(110) Co4PdAl5 surface (P4/mmm, No. 123), film thickness 7.9 Å; HISS; theoretical bandgap 0.00 eV